First-principles data

wurtzite AlN (P63mc), Zr on Al's site next to Zr on Al's site, charge -1, spin 1/2, about Cs symmetry, nucleus: Al with 4 N at 1.87 to 1.89 Å, 2.82 Å from the atom with the most spin, mean of 2 alike by PBEsol on HSE06 geometries (remark: the isotropic part lacks core polarization) → ²⁷Al Fermi contact coupling A_iso 5.33 MHz, ²⁷Al anisotropic hyperfine constant b (A∥ = a + 2b) 1.90 MHz
theta-Al2O3 (C2/m), F–N defect pair (F_O–N_O), charge -1, spin 1/2, on the O site with 3 Al at a mean 1.83 Å and the O site with 4 Al at a mean 1.93 Å, about C1 symmetry, nucleus: Al with 4 O at 1.78 to 1.85 Å, 2.6 Å from the atom with the most spin by PBEsol on HSE06 geometries (remark: this charge is never the stable one; the isotropic part lacks core polarization) → ²⁷Al Fermi contact coupling A_iso 220 MHz, ²⁷Al anisotropic hyperfine constant b (A∥ = a + 2b) 12.9 MHz